With r²SCAN with HSE06 band edges, we obtain for a lead atom occupying a silicon lattice site in quartz (silicon(IV) oxide) (No. 154) (at the chemical-potential limit giving the lowest formation energy, Δμ(Pb) = -1.69 eV, Δμ(Si) = -6.86 eV (elemental references)) (remark: not converged with the cell's size; not checked against measurements) a formation energy in the 0 charge state with the Fermi level at the valence band maximum of 2.79 eV, a formation energy in the -1 charge state with the Fermi level at the valence band maximum of 7.43 eV, a formation energy in the -2 charge state with the Fermi level at the valence band maximum of 12.35 eV and a defect formation energy at mid-gap of 2.79 eV.

With HSE, we obtain for a molybdenum atom occupying a carbon lattice site in 4H-carborundum (No. 186) (Wyckoff position 2b, coordinated by 4 Si at an average distance of 1.88 Å, chemical potentials referenced to the elemental phases (Δμ$_i$ = 0)) (remark: a hybrid suits this metal reservoir poorly; not checked against measurements) a formation energy in the -1 charge state with the Fermi level at the valence band maximum of 10.97 eV.

With r²SCAN with HSE06 band edges + a polaron self-interaction correction, we obtain for a gallium atom occupying a tin lattice site in rutile tin(IV) oxide (at the chemical-potential limit giving the lowest formation energy, Δμ(Ga) = -3.57 eV, Δμ(Sn) = -3.41 eV (elemental references)) (remark: not checked against measurements) a formation energy in the 0 charge state with the Fermi level at the valence band maximum of 2.18 eV.

With r²SCAN+rVV10 with HSE06 band edges, we obtain for a cerium atom occupying a boron lattice site in hexagonal boron nitride (at the chemical-potential limit giving the lowest formation energy, Δμ(Ce) = -1.67 eV, Δμ(B) = -0.91 eV (elemental references)) (remark: not converged with the cell's size; not checked against measurements) a formation energy in the +1 charge state with the Fermi level at the valence band maximum of 2.09 eV, a formation energy in the 0 charge state with the Fermi level at the valence band maximum of 4.64 eV, a formation energy in the -1 charge state with the Fermi level at the valence band maximum of 9.27 eV, a formation energy in the -2 charge state with the Fermi level at the valence band maximum of 14.79 eV and a defect formation energy at mid-gap of 4.64 eV.

Calculations on interstitial zinc in tetraboron carbide (No. 8) (best-case growth conditions for incorporation, μ_Zn = 0 eV with the elemental standard state as zero) with r²SCAN with HSE06 band edges (remark: a lower state may be missing; not checked against measurements) yield a formation energy in the +2 charge state with the Fermi level at the valence band maximum of 1.62 eV, a formation energy in the +1 charge state with the Fermi level at the valence band maximum of 4.36 eV, a formation energy in the 0 charge state with the Fermi level at the valence band maximum of 6.27 eV, a formation energy in the -1 charge state with the Fermi level at the valence band maximum of 9.65 eV, a formation energy in the -2 charge state with the Fermi level at the valence band maximum of 12.63 eV and a defect formation energy at mid-gap of 5.42 eV.

Calculations on a gallium atom occupying an aluminum lattice site in ScAl$_7$N$_8$ (No. 8) (ordered alloy, Wyckoff position 2a, neighbors: 4 N, mean distance 1.91 Å, optimal growth conditions for incorporation on this site, element-referenced chemical potentials Ga: 0 eV, Al: -1.96 eV) with r²SCAN with HSE06 band edges (remark: the host itself is unstable; the chemical potentials are unsure; not checked against measurements) yield a formation energy in the 0 charge state with the Fermi level at the valence band maximum of -0.01 eV, a formation energy in the -1 charge state with the Fermi level at the valence band maximum of 5.57 eV, a formation energy in the -2 charge state with the Fermi level at the valence band maximum of 11.02 eV and a defect formation energy at mid-gap of -0.01 eV.

Calculations on a boron atom occupying a nitrogen lattice site in α-trisilicon tetranitride (site 2a, first shell 3 × Si at 1.73 Å on average, in the dopant's best-case growth limit, with B at -0.52 eV and N at -2.23 eV versus their elemental reference phases) with r²SCAN with HSE06 band edges (remark: not checked against measurements) yield a formation energy in the +2 charge state with the Fermi level at the valence band maximum of 1.51 eV, a formation energy in the +1 charge state with the Fermi level at the valence band maximum of 1.64 eV, a formation energy in the 0 charge state with the Fermi level at the valence band maximum of 2.39 eV, a formation energy in the -1 charge state with the Fermi level at the valence band maximum of 6.31 eV, a formation energy in the -2 charge state with the Fermi level at the valence band maximum of 11.35 eV and a defect formation energy at mid-gap of 2.39 eV.

Calculations on a tungsten atom occupying an aluminum lattice site in wurtzite aluminium nitride (at the chemical-potential limit giving the lowest formation energy, Δμ(W) = 0 eV, Δμ(Al) = -2.23 eV (elemental references)) with r²SCAN with HSE06 band edges (remark: an unsure finite-size correction; not checked against measurements) yield a formation energy in the +3 charge state with the Fermi level at the valence band maximum of -3.80 eV and a formation energy in the -3 charge state with the Fermi level at the valence band maximum of 20.32 eV.

Calculations on interstitial manganese in 2H-tungsten(IV) sulfide (best-case growth conditions for incorporation, μ_Mn = -0.96 eV with the elemental standard state as zero) with r²SCAN+rVV10 with HSE06 band edges (remark: a lower state may be missing; the defect may not keep this charge in a larger cell; not checked against measurements) yield a formation energy in the -1 charge state with the Fermi level at the valence band maximum of 5.23 eV.

Calculations on P on Sb's site in orthorhombic Sb2Se3 (Pnma) (on the 4c site with 6 Se neighbours at a mean 2.95 Å, in the growth that favours it most, with chemical potentials relative to the elements of 0 eV for P and -0.46 eV for Sb) with r²SCAN+rVV10 with HSE06 band edges (remark: not checked against measurements) yield a formation energy in the +2 charge state with the Fermi level at the valence band maximum of -0.09 eV, a formation energy in the 0 charge state with the Fermi level at the valence band maximum of 0.36 eV, a formation energy in the -1 charge state with the Fermi level at the valence band maximum of 1.97 eV, a formation energy in the -2 charge state with the Fermi level at the valence band maximum of 2.79 eV and a defect formation energy at mid-gap of 0.36 eV.

With r²SCAN with HSE06 band edges, we obtain for interstitial titanium in monoclinic zirconium oxide (No. 14) (best-case growth conditions for incorporation, μ_Ti = -0.28 eV with the elemental standard state as zero) (remark: a lower state may be missing; not checked against measurements) a formation energy in the +3 charge state with the Fermi level at the valence band maximum of -8.48 eV, a formation energy in the +2 charge state with the Fermi level at the valence band maximum of -5.38 eV, a formation energy in the +1 charge state with the Fermi level at the valence band maximum of -1.45 eV, a formation energy in the 0 charge state with the Fermi level at the valence band maximum of 3.00 eV, a formation energy in the -1 charge state with the Fermi level at the valence band maximum of 7.63 eV and a formation energy in the -2 charge state with the Fermi level at the valence band maximum of 12.60 eV.

Calculations on substitutional indium in diamond (carbon) (at the chemical-potential limit giving the lowest formation energy, Δμ(In) = 0 eV, Δμ(C) = 0.12 eV (elemental references)) with r²SCAN with HSE06 band edges (remark: not converged with the cell's size; the defect may not keep this charge in a larger cell; an unsure finite-size correction; not checked against measurements) yield a formation energy in the +3 charge state with the Fermi level at the valence band maximum of 15.14 eV.

With r²SCAN with HSE06 band edges, we obtain for a titanium atom occupying a hafnium lattice site in hafnium zirconate (No. 2) (ordered alloy, under the most favorable growth conditions for the defect, Δμ_Ti = -7.8 eV and Δμ_Hf = -9.21 eV relative to the elemental phases) (remark: not checked against measurements) a formation energy in the 0 charge state with the Fermi level at the valence band maximum of 0.46 eV, a formation energy in the -1 charge state with the Fermi level at the valence band maximum of 4.45 eV, a formation energy in the -2 charge state with the Fermi level at the valence band maximum of 9.38 eV and a defect formation energy at mid-gap of 0.46 eV.

Calculations on a molybdenum atom occupying an aluminum lattice site in corundum (aluminium oxide) (μ$_i$ = μ$_i$(pure element) for every species) with HSE (remark: a hybrid suits this metal reservoir poorly; not checked against measurements) yield a formation energy in the -1 charge state with the Fermi level at the valence band maximum of 11.81 eV, a formation energy in the -2 charge state with the Fermi level at the valence band maximum of 19.53 eV and a formation energy in the -3 charge state with the Fermi level at the valence band maximum of 27.41 eV.

Calculations on interstitial chromium in β-moly disilicide (No. 180) (best-case growth conditions for incorporation, μ_Cr = -0.08 eV with the elemental standard state as zero) with r²SCAN with HSE06 band edges (remark: an unsure finite-size correction; a lower state may be missing; not checked against measurements) yield a formation energy in the +2 charge state with the Fermi level at the valence band maximum of 6.18 eV, a formation energy in the +1 charge state with the Fermi level at the valence band maximum of 6.26 eV, a formation energy in the 0 charge state with the Fermi level at the valence band maximum of 6.45 eV, a formation energy in the -1 charge state with the Fermi level at the valence band maximum of 6.74 eV, a formation energy in the -2 charge state with the Fermi level at the valence band maximum of 7.05 eV and a formation energy in the -4 charge state with the Fermi level at the valence band maximum of 8.48 eV.

Calculations on a molybdenum atom occupying a boron lattice site in cubic boron monoarsenide (at the chemical-potential limit giving the lowest formation energy, Δμ(Mo) = -0.86 eV, Δμ(B) = -0.24 eV (elemental references)) with r²SCAN with HSE06 band edges (remark: not checked against measurements) yield a formation energy in the +2 charge state with the Fermi level at the valence band maximum of 5.21 eV, a formation energy in the +1 charge state with the Fermi level at the valence band maximum of 4.41 eV, a formation energy in the 0 charge state with the Fermi level at the valence band maximum of 5.08 eV, a formation energy in the -1 charge state with the Fermi level at the valence band maximum of 6.37 eV and a defect formation energy at mid-gap of 5.08 eV.